First-principles data

Q: What does PBE0-D3(BJ)//ωB97X-D3(BJ) give for the vapor-phase conversion of RhH2Cl and SiH4 into RhH3 and SiH3Cl by exchange of ligands (remark: not checked against measurements)?
A: The ΔrH(298 K) is -51.0 kJ mol⁻¹.

Task: estimate the DD-PBE0 on HSE06 geometries result for the Mn(Ga)–Zn(Ga) complex in alpha-gallium(III) nitride (charge +1, spin 1, about Cs symmetry, nucleus: Zn with 4 N at 1.99 to 2.18 Å, part of the defect, 3.24 Å from the atom with the most spin) (remark: the isotropic part lacks core polarization).
Answer: a_iso(⁶⁷Zn) 3.22 MHz and Zn-67 anisotropic HFCC A_dip (A∥ = A_iso + 2A_dip) 0.30 MHz

Task: estimate the harmonic transition-state theory on optB88-vdW//rev-vdW-DF2 result for I loss from SiHI2* to give SiHI* and I* on the Si-terminated (210) facet of HfSi (axis convention b < c < a) (remark: the same calculation in rev-vdW-DF2 missed its lab check on barriers).
Answer: log10 of the backward rate constant in site⁻¹ s⁻¹ at 300 °C and unit coverages 9.7

Task: estimate the DFT (PBEsol) result for the Zn(Ca)–V(Ca) complex in cubic calcium fluoride (No. 225) (in the lowest-energy configuration along its migration path) (remark: a rival form or path lies close; not checked against measurements).
Answer: lowest principal value of the force dipole tensor at defect charge q = -2, Fermi level at the top of the valence band (positive when it dilates the crystal) 4.2 eV, intermediate principal value of the force dipole tensor (elastic dipole, positive for dilation of the crystal) in the -2 charge state, EF at the valence band top 5.7 eV and elastic dipole tensor, max. principal value (q = -2, EF at VBM, > 0 for expansion) 7.7 eV

Q: What does PBEsol on HSE06 geometries give for Au(C) in cubic carbon (No. 227) (charge 0, spin 3/2, about Td symmetry, nucleus: C with 4 C at 1.52 to 1.55 Å, 3.94 Å from the atom with the most spin, mean of 12 alike)?
A: The isotropic HFCC for ¹³C is 11.4 MHz, the anisotropic ¹³C HFC A_aniso (A∥ = A_iso + 2A_aniso) is 1.39 MHz and the net unpaired spin inside the atomic Voronoi polyhedron is 0.033 electrons.

Q: What does harmonic transition-state theory on optB88-vdW//rev-vdW-DF2 give for the reaction SiH3Cl* → SiH3* + Cl* on Si-terminated NbSi2(10-12) precovered with 3.9 N(CH3)2 per nm² (1.53 nm² cell) (remark: the same calculation in rev-vdW-DF2 missed its lab check on clean surfaces' barriers; the surface itself rearranges; the layer rearranges into a higher form than its reference, and a lower one may exist; only an estimate, as no saddle converged)?
A: The log10 of the backward rate constant in site⁻¹ s⁻¹ at 300 °C and unit coverages is 3.3.

Q: What does PBEsol ΔSCF on r²SCAN+rVV10 geometries give for a C atom (in C6H16HfN2O; bonded to 2 H, N and C; one of 2 alike) of the adsorbed product of the step O-Hf(NEtMe)3* + O → O-HfO(NEtMe)2* + NEtMe (earlier: Hf(NEtMe)4 binds at O-H and loses NEtMe as HNEtMe) on α-cristobalite SiO2(101) surface with 4.9 single silanol groups per nm² (coverage 0.61 × 10¹⁴ cm⁻²) (remark: its lab check passed, but had no case like this; the product may have lower forms)?
A: The C 1s BE (vs. E_vac of the adsorbate-free surface, one-point calibration to experiment) is 291.51 eV.

Task: estimate the r²SCAN+rVV10//rev-vdW-DF2 result for Ir(acac)3 adsorbed on B-precovered Ir(111) (23.0 B/nm²) (1.61 nm² cell, acac: acetylacetonate) (remark: the same calculation in rev-vdW-DF2 missed its lab check on clean surfaces; the layer has a lower arrangement that the search missed; the search may have missed a lower arrangement of the layer).
Answer: Ead (negative = bound) -2.23 eV

Q: What does r²SCAN+rVV10//rev-vdW-DF2 give for the reaction N2* → 2 N* on Ru(10-15) precovered with 8.9 NH per nm² (1.35 nm² cell) (remark: not checked against measurements; the layer rearranges into a higher form than its reference, and a lower one may exist)?
A: The energy change of the surface reaction, each species adsorbed on its own is -0.21 eV.

Q: What does DFT (r2SCAN) give for C on O's site next to a vacancy of O in β-Ga2O3 (C2/m) (on the O site with 3 Ga neighbours at a mean 1.91 Å and the O site with 4 Ga neighbours at a mean 2.01 Å, net spin 0 μB at charge 0 and 1 μB at charge -1) (remark: one charge is never the lowest (negative U); one vibration describes it poorly; the host also self-traps holes; such barriers missed their lab check, and real ones can be far lower)?
A: The classical thermal barrier for hole capture from the 1D configuration-coordinate model, starting charge state -1 is 0.92 eV.

Q: What does DFT (r2SCAN) give for a free-standing [100] NW (diameter 0.62 nm) of cubic hafnium mononitride (No. 225) (12 atoms per unit cell, composition Hf6N6) (remark: this method missed its lab check on elements' work functions)?
A: The Φ is 2.74 eV.

Task: estimate the HSE06-D3(BJ)//r²SCAN+rVV10 result for the reaction LaCl3* + PMe3(g) → LaCl3(PMe3)* at a top La atom (originally bonded to 6 O) on pristine hexagonal La2O3(0001) (1.20 nm² supercell) (remark: not checked against measurements; a state may be metastable).
Answer: reaction energy of the ligand's uptake -0.55 eV

Task: estimate the r²SCAN+rVV10 result for the band of the antisymmetric Si-H stretch of SiH3 bonded to Si (2 modes per cell) at the reacting site after the step SiH3CH3(g) → SiH3* + CH3* (at the two atoms of one dimer (bare Si and bare Si)) on otherwise H-terminated Si(001)-2×1 (2.4 nm² surface cell) (remark: the product may have lower forms).
Answer: harmonic vibrational frequency (intensity-weighted average) 2206 cm⁻¹, Morse-estimated fundamental ν01 2129 cm⁻¹ and vibrational wavenumber in the harmonic approximation with hydrogen exchanged for deuterium 1593 cm⁻¹

Task: estimate the ωB97M-V/SMD//B3LYP-D4 result for the first transition state in the aqueous cleavage of the Si-O bond of SiF3-OSiH3 (a cluster model of SiO2) by F⁻ (no further explicit waters, etchant at 1 mol/L, associative path; at this point: Si-F forms) (remark: the vibrations don't confirm a saddle).
Answer: Si-O Wiberg bond order (bond to the leaving group) 0.78, partial charge on the central Si from IAO population analysis 2.14 e, intrinsic atomic orbital (IAO) charge of the departing oxygen -1.02 e and Wiberg bond order (WBO) of the forming silicon–fluorine bond 0.05

Q: What does RPBE give for Al3Sc (Pm-3m) (L12 structure, in biaxial tension in (110), equal strains in the plane, free along its normal) (remark: not checked against measurements; in r2SCAN an instability sets in before the peak)?
A: The theoretical biaxial strength at the first true-stress peak is 13.7 GPa and the biaxial ε_eng at σ_peak is 20 %.

Q: What does rev-vdW-DF2 give for decomposition of adsorbed CC(O)CHC(O)O to adsorbed OC(O)CHCO and adsorbed atomic carbon on the Pt(111) surface?
A: The C–C distance at the transition state (breaking bond) is 1.98 angstrom, the absolute value of the transition-state imaginary frequency, frozen slab is 331 cm⁻¹, the net Bader charge of the adsorbate at the transition state is -0.67 e and the ZPE correction to the forward barrier is -0.06 eV.

Task: estimate the LC-ωPBE-D3(BJ)/SMD//B3LYP-D4 result for silicon–hydrogen bond scission in SiH(OH)2-H on reaction with HF2⁻ under aqueous conditions (plus 3 explicit H2O, etchant conc. 1 M, proceeding associatively) (remark: this method missed its lab check; the change with temperature is unreliable).
Answer: log10 of the pseudo-first-order Eyring rate constant per bond in s⁻¹ at 80 °C and 1 mol/L etchant 2.4

Task: estimate the LAK on r²SCAN geometries result for an In atom (bonded to 5 O; to 4 O without the defect; 3.11 Å from the defect) at an O vacancy (charge +2; the missing O was bonded to 3 In and 1 Zn; nearest metals Zn at 2.1 Å, In at 2.4 Å, In at 2.5 Å, In at 2.6 Å and In at 3.1 Å) in non-crystalline In-Zn oxide of metal composition In:Zn = 5:1 (remark: such values missed their lab check, which had only other elements; a learned potential made the glass).
Answer: ¹¹⁵In quadrupolar coupling constant C_Q 250 MHz

Q: What does DFT (r2SCAN) give for Rh on Hf's site in HfZrO4 (Pc) (net spin 0 μB at charge -3 and 1 μB at charge -4, in a metastable form at charge -3) (remark: it has rearranged away from the named sites; one charge is never the lowest (negative U); such values missed their lab check)?
A: The Franck–Condon relaxation energy in charge state -3 after a vertical transition from charge state -4 is 1.39 eV, the dimensionless Huang–Rhys coupling constant S for the defect relaxing in charge state -3 from its charge -4 geometry is 41, the effective vibrational energy ħΩ of the charge -3 state along the -3/-4 configuration coordinate is 30 meV and the effective vibrational energy ħΩ of the charge -4 state along the -3/-4 configuration coordinate is 21 meV.

Task: estimate the LAK on r²SCAN geometries result for an H atom (neighbours Ga at 1.57 Å (which has 3 O), In at 2.07 Å (5 O); nearest O at 2.52 and 2.52 Å) at interstitial H (charge -1; as H on metal; nearest metals Ga at 1.6 Å, In at 2.1 Å, In at 2.6 Å, In at 3.2 Å and In at 3.5 Å) in non-crystalline In-Ga oxide of metal composition In:Ga = 2:1 (remark: such values missed their lab check, which had only other elements; a learned potential made the glass; usually not the lowest form at this charge).
Answer: quadrupolar coupling C_Q(²H) 0.085 MHz and quadrupole asymmetry parameter η 0.19

Task: estimate the rev-vdW-DF2 result for SiH4* dissociation to SiH3* and H* on the Ni/Si-terminated NiSi(111) surface at a preadsorbed PF3 coverage of 2.6 nm⁻² (supercell area of 1.16 nm²).
Answer: r(Si···H) of the scissile bond in the transition structure 1.65 angstrom, absolute value of the transition-state imaginary frequency, frozen slab 247 cm⁻¹, net Bader charge of the adsorbate at the transition state -0.12 e and ZPE correction to the forward barrier -0.06 eV

Q: What does optB88-vdW//rev-vdW-DF2 give for the reaction Ru(chd)(CO)3* → Ru(chd)(CO)2* + CO* on Al-terminated RuAl(100) precovered with 22.3 Ru per nm² (1.61 nm² cell, chd: 1,3-cyclohexadiene) (remark: the same calculation in rev-vdW-DF2 missed its lab check on clean surfaces' barriers; the barrier may be too high, as the path starts above the reactants' lowest state; the search may have missed a lower arrangement of the layer)?
A: The apparent activation barrier, referenced to the gas-phase reactant is -4.72 eV.

Task: estimate the DFT (PBEsol) result for perovskite BaZrO3 with 1 Zr vacancy and 2 O vacancies in 8 formula units (lowest arrangement found, stress-free, space group Pm) (remark: not checked against measurements; its symmetry isn't settled).
Answer: computed bandgap 2.59 eV

Q: What does r²SCAN on HSE06 geometries give for Tc on Hf's site in monoclinic HfO2 (P21/c) (charge +1, spin 1, about C1 symmetry, nucleus: O with 1 Tc at 2.08 Å and 3 Hf at 2.19 to 2.29 Å, 2.08 Å from the atom with the most spin) (remark: in a test radical the isotropic part was over 25% off the all-electron value)?
A: The Fermi contact hyperfine coupling a_iso of ¹⁷O is -4.79 MHz and the anisotropic part b of the ¹⁷O hyperfine interaction (A∥ = a_iso + 2b) is 3.14 MHz.

Task: estimate the PBE0-D3(BJ)//ωB97X-D3(BJ) result for gaseous Mo(N(CH3)2)3(NH2NH).
Answer: ΔE(singlet → triplet) 21.6 kJ mol⁻¹

Q: What does DD-r²SCAN give for the Ca(Zr)–Ti(Zr) complex in monoclinic zirconium oxide (lowest-energy structure taken separately for each charge) (remark: the pair may not be bound; not checked against measurements)?
A: The relaxation volume in charge state -3 with the Fermi level at the valence band maximum is 9.7 Å3 and the relaxation volume for q = -3, EF at the CBM is 8.8 Å3.

Task: estimate the LAK on r²SCAN geometries result for an In atom (bonded to 5 O; 3.23 Å from the defect) at an O vacancy (charge 0; the missing O was bonded to 3 In and 1 Ga; nearest metals Ga at 1.6 Å, In at 2.1 Å, In at 2.3 Å, In at 2.6 Å and In at 3.2 Å) in non-crystalline In-Ga oxide of metal composition In:Ga = 1:1 (remark: such values missed their lab check, which had only other elements; a learned potential made the glass).
Answer: ¹¹⁵In quadrupolar coupling constant C_Q 190 MHz

Q: What does DFT (r2SCAN) give for an O atom (bonded to 4 Zn at 1.92 to 2.16 Å) in non-crystalline In-Zn oxide of metal composition In:Zn = 1:3 (defect-free quenched configuration #5) (remark: such values missed their lab check; a learned potential made the glass)?
A: The ¹⁷O quadrupolar coupling constant C_Q is -2.80 MHz and the quadrupole asymmetry parameter η is 0.75.

Q: What does hybrid DFT (HSE06) give for the C(N)–O(N) complex in hexagonal boron nitride (at the measured lattice, charge +1, spin 1/2, about Cs symmetry, nucleus: N with 3 B at 1.43 to 1.46 Å, 2.53 Å from the atom with the most spin)?
A: The ¹⁴N Fermi contact hyperfine constant is 0.78 MHz, the dipolar hyperfine coupling T of ¹⁴N (A∥ = A_iso + 2T) is 1.43 MHz, the ¹⁴N nuclear quadrupole coupling constant is -0.39 MHz, the η is 0.35, the net unpaired spin inside the atomic Voronoi polyhedron is 0.027 electrons and the s-projected spin magnetization within the atom's PAW sphere is 0.001 electrons.

Q: What does DFT (r2SCAN) give for interstitial O at the Si core of the vacancy-type Frank partial dislocation in hexagonal silicon carbide (No. 186) (4H, 1/4[0001] Burgers vector, ⟨11-20⟩ line, (0001) fault, lowest core configuration found, one defect per 12.3 Å of dislocation line) (remark: not checked against measurements)?
A: The core-site defect level (+2/0) above bulk Ev is 0.75 eV and the ε(0/-2) − E_VBM in the bulk is 2.03 eV.

Task: estimate the LAK on r²SCAN geometries result for a Zn atom (bonded to 4 O; 3.94 Å from the defect) at an O vacancy (charge +2; the missing O was bonded to 2 In and 1 Ga; nearest metals In at 2.5 Å, Ga at 2.6 Å, In at 2.6 Å, In at 3.2 Å and In at 3.5 Å) in a-InGaZnO (In:Ga:Zn = 4:1:1) (remark: such values missed their lab check; a learned potential made the glass).
Answer: ⁶⁷Zn quadrupolar coupling constant C_Q 7.9 MHz

Task: estimate the PBEsol on r²SCAN+rVV10 geometries result for a free-standing (100) film of 6 cation layers cut from polar orthorhombic (Pca21) HfO2 (polar axis c, 1×2 cell, bare, doped with 1 La for Hf and 1 F for O per 51 Å² cell, dopants in the outermost cation layer) (remark: not checked against measurements; the doped film is only metastable).
Answer: ΔE_sol for host + hexagonal La2O3 + HF → La-doped host + monoclinic HfO2 + H2O -2.433 eV per La and doping-induced change in the vacuum level difference (dopant-side surface minus opposite surface) -0.98 eV